First-principles data

Ra$_2$GdCu$_2$CoO$_7$ (space group Pmmm, #47), gadolinium-155 Mössbauer spectra; r²SCAN; Gd Mössbauer isomer shift with respect to a source in SmPd$_3$ 0.55 mm/s; quadrupole coupling eQV_zz at the Gd site -1.93 mm/s; gadolinium electric field gradient (V$_{zz}$) -4.38 ×10²¹ V/m²; asymmetry parameter of the electric field gradient at Gd 0.32